[DFT (LDA)] Ge2Te3 in R-3m: mean atomic volume = 26.5 A^3/atom